DFT results

amorphous In-Zn mixed oxide with a molar In-to-Zn ratio of 2:1, O atom (neighbours In at 2.16 Å (which has 4 O), In at 2.18 Å (5 O), In at 2.21 Å (6 O), In at 2.21 Å (6 O); 2.53 Å from the defect) at an O vacancy holding one H (charge -1; as H on metal; the missing O was bonded to 3 In; nearest metals In at 1.7 Å, In at 2.3 Å, In at 2.5 Å, In at 3.0 Å and In at 3.0 Å)
functional: LAK ΔSCF on r²SCAN geometries
remark: not checked against measurements; a learned potential made the glass; the structure isn't a minimum in HSE06; it may ionize in a larger cell; metals trap two of the electrons, and in HSE06 such forms are almost never as stable as charge +1; without the cell's charged background, about 0.2 eV higher per unit of positive charge
core-electron binding energy shift ΔCEBE of O 1s from the O mean in the defect-free film: 0.12 eV

amorphous In-Ga-Zn-O (In:Ga:Zn = 3:2:1), O atom (neighbours Ga at 1.82 Å (which has 4 O), In at 2.09 Å (6 O), In at 2.14 Å (6 O)), defect-free, quenched sample 4
functional: HSE06 ΔSCF on r²SCAN geometries
remark: not checked against measurements; a learned potential made the glass
core-electron binding energy shift ΔCEBE of O 1s from the O mean in the defect-free film: -0.55 eV

amorphous In3GaZn2O8 with an amorphous Al2O3 overlayer, O atom (bonded to 1 Zn at 1.84 Å, 1 Ga at 1.86 Å and 1 In at 2.17 Å; 3.8 Å from the defect's centre; 1.8 Å into the amorphous In3GaZn2O8 from the interface) at an In vacancy with added 2 H (charge -1; 2.0 Å into the amorphous In3GaZn2O8 from the interface) in a stack
functional: PBEsol ΔSCF on HSE06 geometries
remark: atoms' shifts narrowly missed their lab check; one small model of the interface
O 1s core-level shift (CLS) referenced to the same atom in the defect-free cell: -0.19 eV
O 1s core-level shift in the initial-state approximation, with respect to the same atom in the absence of the defect: -0.17 eV
final-state contribution to the O 1s core-level shift relative to the same atom without the defect: -0.02 eV

amorphous Al2O3 on amorphous SiO2, O atom (bonded to 2 Si at 1.57 to 1.78 Å with an angle of 152°; 2.3 Å from the defect's centre; 5.6 Å into the amorphous SiO2 from the interface) at interstitial H (charge -1; 4.5 Å into the amorphous SiO2 from the interface) in a stack
functional: HSE06 ΔSCF
remark: atoms' shifts narrowly missed their lab check; one small model of the interface
O 1s core-level shift (CLS) referenced to the same atom in the defect-free cell: -2.70 eV

amorphous SiO2 between W(110) electrodes with 1.8 more O per nm², O atom (bonded to 2 Si at 1.62 to 1.65 Å with an angle of 141°; 1.9 Å from the defect's centre; 3.3 Å into the amorphous SiO2 from the electrode's outer plane) at an O vacancy (1.7 Å into the amorphous SiO2 from the electrode's outer plane) in a stack
functional: r²SCAN ΔSCF
remark: atoms' shifts narrowly missed their lab check; one small model of the interface; the stack has a lower, rebuilt form
O 1s core-level shift (CLS) referenced to the same atom in the defect-free cell: -0.72 eV

hydroxylated monoclinic HfO2(-111), with 2.3 terminal OH and 2.3 bridging OH per nm², O atom (in HOZn; bonded to H and Zn, and to Hf of the surface) of the adsorbed product of the step O-ZnEt* + H2O → O-Zn(OH)* + C2H6 (earlier: ZnEt2 binds at O-H and loses Et as C2H6), coverage 0.76 per nm²
functional: PBEsol ΔSCF on r²SCAN+rVV10 geometries
remark: not checked against measurements; the product may have lower forms
O 1s CLS relative to O coordinated to 2 H in an isolated H2O molecule: -3.04 eV

amorphous In-Ga-Zn-O (In:Ga:Zn = 4:1:1), O atom (neighbours Ga at 1.90 Å (which has 4 O), In at 2.23 Å (5 O), In at 2.26 Å (6 O), In at 2.28 Å (6 O); 3.59 Å from the defect) at an O vacancy with one H 4.2 Å away (charge -1; as H on metal; the missing O was bonded to 1 In and 2 Ga; the metals nearest to the vacant site are Zn at 1.7 Å, In at 1.8 Å, In at 2.3 Å, In at 2.4 Å and Ga at 3.5 Å)
functional: LAK ΔSCF on r²SCAN geometries
remark: not checked against measurements; a learned potential made the glass; metals trap two of the electrons, and in HSE06 such forms are almost never as stable as charge +1; without the cell's charged background, about 0.2 eV higher per unit of positive charge
core-electron binding energy shift ΔCEBE of O 1s from the O mean in the defect-free film: -0.25 eV

amorphous In-Ga-Zn oxide (In:Ga:Zn = 3:1:1), O atom (of a hydroxyl; neighbours In at 2.17 Å (which has 5 O), In at 2.37 Å (6 O), In at 2.55 Å (6 O); H at 0.993 Å; 0.99 Å from the defect) at interstitial H (charge +1; as a hydroxyl; nearest metals In at 2.4 Å, Zn at 2.6 Å, In at 2.6 Å, In at 2.9 Å and Ga at 3.0 Å)
functional: r²SCAN ΔSCF
remark: a learned potential made the glass; without the cell's charged background, about 0.2 eV higher per unit of positive charge
core-electron binding energy shift ΔCEBE of O 1s from the O mean in the defect-free film: 1.24 eV

In2O3 (amorphous), O atom (neighbours In at 2.04 Å (which has 5 O), In at 2.06 Å (6 O), In at 2.07 Å (5 O); 2.57 Å from the defect) at an O vacancy holding one H (charge +1; as H on metal; the missing O was bonded to 4 In; nearest metals In at 2.1 Å, In at 2.1 Å, In at 2.4 Å, In at 2.5 Å and In at 3.5 Å)
functional: HSE06 ΔSCF on r²SCAN geometries
remark: not checked against measurements; a learned potential made the glass; without the cell's charged background, about 0.2 eV higher per unit of positive charge
core-electron binding energy shift ΔCEBE of O 1s from the O mean in the defect-free film: 0.03 eV

amorphous HfO2 on amorphous InGaZn4O7, O atom (bonded to 1 H at 0.98 Å, 1 Ga at 1.99 Å and 1 In at 2.20 Å; bonded to the added H; 5.3 Å into the amorphous InGaZn4O7 from the interface) at Al on Zn's site with added H (charge +2; 3.6 Å into the amorphous InGaZn4O7 from the interface) in a stack
functional: r²SCAN ΔSCF on HSE06 geometries
remark: atoms' shifts narrowly missed their lab check; one small model of the interface
O 1s core-level shift (CLS) referenced to the same atom in the defect-free cell: 2.37 eV

amorphous In-Ga-Zn oxide (In:Ga:Zn = 1:2:1), O atom (neighbours Ga at 1.82 Å (which has 4 O), Ga at 1.88 Å (4 O), Zn at 2.03 Å (5 O); 3.13 Å from the defect) at an O vacancy (charge 0; the missing O was bonded to 2 Ga and 1 Zn; nearest metals Ga at 1.6 Å, Ga at 1.9 Å, Zn at 2.6 Å, Ga at 3.0 Å and Ga at 3.1 Å)
functional: LAK ΔSCF on r²SCAN geometries
remark: not checked against measurements; a learned potential made the glass
core-electron binding energy shift ΔCEBE of O 1s from the O mean in the defect-free film: 0.16 eV

clean Pt(111), O atom (in C3NiO3; bonded to C; O-C 1.13 Å) of the adsorbed product of the step Ni(CO)4 → Ni(CO)3* + CO*, coverage 0.94 per nm²
functional: RPBE ΔSCF on r²SCAN+rVV10 geometries
remark: not checked against measurements; the program warned about the relaxation's electronic state; the product may have lower forms; a charge-transfer final state, so the main line may lie higher
BE(O 1s) + Φ(adsorbate-free surface) − BE(O 1s, O bonded to C in Ni(CO)4 gas): -1.91 eV

fluorinated wurtzite ZnO(10-10), with 11.9 F per nm², O atom (bonded to Ru, and to Zn of the surface) of intact adsorbed RuO4, coverage 0.75 per nm²
functional: PBEsol ΔSCF on r²SCAN+rVV10 geometries
remark: not checked against measurements; the surface is metastable, as it has a lower form; less sure, as electrons probably drifted into a level that the hole pulls down
E_B(O 1s) − E_B(O 1s, O bonded to Ru in RuO4 gas): -1.29 eV

amorphous InGaZn4O7 with an amorphous Al2O3 overlayer, O atom (bonded to 3 Zn at 2.00 to 2.07 Å and 1 In at 2.17 Å; 6.0 Å from the defect's centre; 6.9 Å into the amorphous InGaZn4O7 from the interface) at N on O's site with added H (charge +3; spin moment 1 μB; 5.8 Å into the amorphous InGaZn4O7 from the interface) in a stack
functional: r²SCAN ΔSCF on HSE06 geometries
remark: atoms' shifts narrowly missed their lab check; one small model of the interface; the mean of any spin-split line; includes a wider rearrangement of the stack; atoms move off their sites
O 1s core-level shift (CLS) referenced to the same atom in the defect-free cell: 0.62 eV

SiO2 on Si0.5Ge0.5(001) strained to Si, O atom (bonded to 2 Si at 1.65 Å with an angle of 127°; 2.5 Å from the defect's centre; 1.4 Å into the Si0.5Ge0.5 from the interface) at interstitial H (charge 0; spin moment 1 μB; 0.6 Å into the amorphous SiO2 from the interface) in a stack
functional: HSE06 ΔSCF
remark: atoms' shifts narrowly missed their lab check; one small model of the interface; the alloy is an ordered stand-in; the mean of any spin-split line; includes a wider rearrangement of the stack
O 1s core-level shift (CLS) referenced to the same atom in the defect-free cell: 0.28 eV

hexagonal La2O3, complex of interstitial O and Y incorporated on the La sublattice, charge +2, on the O site with 4 La at 2.37 to 2.45 Å, atom: O with 1 O at 1.48 Å and 5 La at 2.54 to 3.03 Å, bonded to the defect's own O
functional: HSE06 ΔSCF on r²SCAN geometries
remark: such values missed their lab check
O 1s core-level shift relative to the same site in the perfect crystal: 3.59 eV
O 1s XPS chemical shift vs. the mean of all oxygen sites in the defect-free crystal: 3.33 eV

a-SiO2-coated a-InGaZnO4 (model structure 2), O atom (bonded to 1 Zn at 1.91 Å and 2 In at 2.10 to 2.23 Å; 2.7 Å from the defect's centre; 1.5 Å into the amorphous InGaZnO4 from the interface) at Cu on Ga's site with added H (charge 0; spin moment 1 μB; 3.6 Å into the amorphous InGaZnO4 from the interface) in a stack
functional: HSE06 ΔSCF
remark: atoms' shifts narrowly missed their lab check; one small model of the interface; the mean of any spin-split line; a lower structure may be missing
O 1s chemical shift from the average binding energy in the bulk-like region of the amorphous InGaZnO4 in the absence of the defect: -0.51 eV

a-HfO2 on monolayer WS2, O atom (bonded to 1 H at 0.96 Å and 3 Hf at 2.22 to 2.33 Å; bonded to the added H; 6.0 Å into the amorphous HfO2 from the interface) at interstitial H (charge +1; 5.8 Å into the amorphous HfO2 from the interface) in a stack
functional: r²SCAN ΔSCF on HSE06+D3(BJ) geometries
remark: atoms' shifts narrowly missed their lab check; one small model of the interface
O 1s chemical shift from the average binding energy in the bulk-like region of the amorphous HfO2 in the absence of the defect: 1.92 eV

Ru(0001) fully covered with fcc-site H, O atom (in a molecule with no bond to the surface; bonded to C and Hf; O-C 1.39 Å, O-Hf 1.93 Å; one of 3 alike) of intact adsorbed Hf(OMe)4, coverage 0.99 per nm²
functional: PBEsol ΔSCF on r²SCAN+rVV10 geometries
remark: not checked against measurements; the hole is probably overscreened in this small cell
core-level O 1s binding-energy shift (relative to O bonded to C and Hf in gaseous Hf(OMe)4, after adding the adsorbate-free surface's work function): -0.86 eV

monoclinic HfO2(001) on amorphous SiO2, O atom (bonded to 4 Hf at 2.08 to 2.22 Å; 2.6 Å from the defect's centre; 2.4 Å into the monoclinic HfO2 from the interface) at an O vacancy (charge -2; 3.4 Å into the monoclinic HfO2 from the interface) in a stack
functional: r²SCAN ΔSCF on HSE06 geometries
remark: atoms' shifts narrowly missed their lab check; one small model of the interface
O 1s core-level shift (CLS) referenced to the same atom in the defect-free cell: -0.53 eV

amorphous In-Ga-Zn oxide (In:Ga:Zn = 5:1:6), O atom (of those within 4 Å) whose 1s level changes most at an O vacancy holding one H (charge -1; with two electrons trapped on metals)
functional: LAK ΔSCF on r²SCAN geometries
remark: not checked against measurements; a learned potential made the glass; without the cell's charged background, about 0.2 eV higher per unit of positive charge; most sites may ionize in a larger cell; some sites aren't minima in HSE06; some sites include a lasting rearrangement of the glass; most sites are probably less stable than at charge +1
O 1s core-level shift (CLS) averaged over 28 sites and referenced to the mean O binding energy in the defect-free film: -0.32 eV
XPS binding-energy shift of O 1s from the oxygen average in the defect-free film (lowest value among 28 sites): -1.40 eV
highest O 1s core-level shift among 28 sites, relative to the mean O 1s binding energy of the defect-free film: 0.76 eV

amorphous In-Ga-Zn-O (In:Ga:Zn = 1:1:4), O atom (neighbours Ga at 1.87 Å (which has 4 O), Zn at 1.94 Å (4 O), In at 2.13 Å (5 O); 2.86 Å from the defect) at an O vacancy (charge +2; the missing O was bonded to 1 In and 2 Zn; nearest metals Zn at 1.9 Å, Zn at 2.2 Å, Zn at 2.6 Å, In at 3.0 Å and In at 3.4 Å)
functional: LAK ΔSCF on r²SCAN geometries
remark: not checked against measurements; a learned potential made the glass; without the cell's charged background, about 0.2 eV higher per unit of positive charge
core-electron binding energy shift ΔCEBE of O 1s from the O mean in the defect-free film: -0.28 eV

amorphous In-Ga-Zn oxide (In:Ga:Zn = 1:3:2), O atom (neighbours Ga at 1.87 Å (which has 4 O), In at 2.14 Å (4 O), In at 2.15 Å (5 O); 3.89 Å from the defect) at interstitial H (charge -1; as H on metal; nearest metals In at 1.8 Å, In at 2.3 Å, Ga at 2.4 Å, Ga at 2.7 Å and Ga at 3.1 Å)
functional: r²SCAN ΔSCF
remark: not checked against measurements; a learned potential made the glass; usually not the lowest form at this charge; includes a lasting rearrangement of the glass; without the cell's charged background, about 0.2 eV higher per unit of positive charge
core-electron binding energy shift ΔCEBE of O 1s from the O mean in the defect-free film: -0.06 eV

amorphous In-Zn oxide (In:Zn = 1:5), O atom (neighbours Zn at 1.88 Å (which has 3 O), Zn at 2.03 Å (4 O), Zn at 2.03 Å (5 O), In at 2.15 Å (6 O)), defect-free, quenched sample 6
functional: HSE06 ΔSCF on r²SCAN geometries
remark: not checked against measurements; a learned potential made the glass
core-electron binding energy shift ΔCEBE of O 1s from the O mean in the defect-free film: -0.02 eV

HfO2/SiO2 on a (001)-oriented silicon substrate, O atom (bonded to 2 Si at 1.60 to 1.75 Å with an angle of 160°; 3.3 Å from the defect's centre; 0.1 Å into the Si from the Si/SiO2 interface at the channel's upper face) at interstitial H (charge -1; 0.9 Å into the Si from the Si/SiO2 interface at the channel's upper face) in a stack
functional: r²SCAN ΔSCF on HSE06 geometries
remark: atoms' shifts narrowly missed their lab check; one small model of the interface
O 1s core-level shift (CLS) referenced to the same atom in the defect-free cell: -1.40 eV

amorphous InGaZnO4 (cooled at 3 K/ps), O atom (of a hydroxyl; neighbours Ga at 1.91 Å (which has 4 O), Ga at 1.93 Å (4 O); H at 0.980 Å; 0.98 Å from the defect) at interstitial H (charge -1; as a hydroxyl; nearest metals Ga at 2.4 Å, Ga at 2.4 Å, Zn at 2.6 Å, Ga at 3.2 Å and Ga at 3.3 Å)
functional: r²SCAN ΔSCF
remark: a learned potential made the glass; it may ionize in a larger cell; metals trap two of the electrons, and in HSE06 such forms are almost never as stable as charge +1; without the cell's charged background, about 0.2 eV higher per unit of positive charge
core-electron binding energy shift ΔCEBE of O 1s from the O mean in the defect-free film: 1.99 eV

ordered Hf0.5Zr0.5O2 [No. 7], complex of La incorporated on the Zr sublattice and La incorporated on the Hf sublattice, polar orthorhombic phase, Hf and Zr in alternate (001) planes, charge 0, atom: O with 1 O at 1.50 Å, 2 Hf at 2.21 to 2.27 Å and 1 Zr at 2.40 Å, 4.5 Å from the defect
functional: HSE06 ΔSCF on r²SCAN geometries
remark: such values missed their lab check
O 1s core-level shift relative to the same site in the perfect crystal: 3.32 eV
O 1s XPS chemical shift vs. the mean of all oxygen sites in the defect-free crystal: 3.08 eV

amorphous InGaZnO4 with an amorphous Al2O3 overlayer, O atom (bonded to 1 S at 1.71 Å, 1 Al at 1.84 Å and 1 In at 2.15 Å; bonded to the added S; at the interface) at an O vacancy with added S (charge +2; 0.7 Å into the amorphous InGaZnO4 from the interface) in a stack
functional: r²SCAN ΔSCF on HSE06 geometries
remark: atoms' shifts narrowly missed their lab check; one small model of the interface; includes a wider rearrangement of the stack; atoms move off their sites
core-level O 1s binding-energy shift (relative to the mean line inside the atom's own layer without the defect): 1.46 eV

amorphous In-Ga oxide (In:Ga = 2:1), O atom (neighbours Ga at 1.89 Å (which has 5 O), Ga at 1.98 Å (5 O), In at 2.12 Å (5 O)), defect-free, quenched sample 6
functional: r²SCAN ΔSCF
remark: not checked against measurements; a learned potential made the glass
core-electron binding energy shift ΔCEBE of O 1s from the O mean in the defect-free film: -0.03 eV

amorphous Ga-Zn mixed oxide with a molar Ga-to-Zn ratio of 1:1, O atom (of a hydroxyl; neighbours Ga at 1.89 Å (which has 4 O), Ga at 1.92 Å (4 O); H at 0.982 Å; 0.98 Å from the defect) at interstitial H (charge +1; as a hydroxyl; nearest metals Ga at 2.4 Å, Ga at 2.5 Å, Ga at 2.6 Å, Zn at 2.9 Å and Zn at 3.1 Å)
functional: HSE06 ΔSCF on r²SCAN geometries
remark: a learned potential made the glass; includes a lasting rearrangement of the glass; without the cell's charged background, about 0.2 eV higher per unit of positive charge
core-electron binding energy shift ΔCEBE of O 1s from the O mean in the defect-free film: 1.92 eV

alpha-quartz SiO2, complex of a K interstitial and Hf incorporated on the Si sublattice, charge +1, atom: O with 1 Si at 1.62 Å, 1 Hf at 1.97 Å and 1 K at 2.58 Å, 2.0 Å from the defect
functional: HSE06 ΔSCF on r²SCAN geometries
remark: such values missed their lab check
O 1s core-electron binding energy shift (ΔCEBE) relative to the pristine lattice: 0.10 eV

amorphous Ga-Zn mixed oxide with a molar Ga-to-Zn ratio of 2:1, O atom (neighbours Ga at 1.87 Å (which has 4 O), Ga at 1.87 Å (4 O), Zn at 1.92 Å (4 O); 3.9 Å from the defect) at an O vacancy (charge 0; the missing O was bonded to 3 Ga; nearest metals Ga at 1.4 Å, Ga at 2.2 Å, Ga at 2.8 Å, Zn at 3.3 Å and Ga at 3.3 Å)
functional: r²SCAN ΔSCF
remark: not checked against measurements; a learned potential made the glass
core-electron binding energy shift ΔCEBE of O 1s from the O mean in the defect-free film: 0.68 eV